ωB97M-V/SMD//B3LYP-D4 with 12 explicit outer waters run on aqueous HNO2, singlet, protonated at O; ligand, in any protonation state: nitrite finished: mean total intrinsic atomic orbital charge on the outer waters = 0.12 e
rev-vdW-DF2 run on CH3CHOH adsorbed on the Ru(0001) surface at an ethylbenzene precoverage of 1.3 nm⁻², 1.59 nm² cell, PhEt: ethylbenzene (remark: this method missed its lab check on clean surfaces; the clean surface's cell may differ in width) finished: change in adsorption energy from the clean surface (positive if weaker) = 0.19 eV